PbInClI<sub>2</sub> (space group Cmcm, no. 63), two-dimensional structure, 3 layers; SOGGA; E<sub>vac</sub> − E<sub>VBM</sub> 5.28 eV